{"compound": "(101) face of alpha-cristobalite SiO2 with 2.4 O-bound trimethylsilyl groups and 2.4 OH groups per square nanometre", "system": "intact adsorbed TaF5, at a coverage of 0.61/nm²", "method": "r²SCAN on r²SCAN+rVV10 geometries", "remark": "one of several forms of this termination", "vacuum-level shift upon adsorption (vs. the adsorbate-free surface) [eV]": 0.38}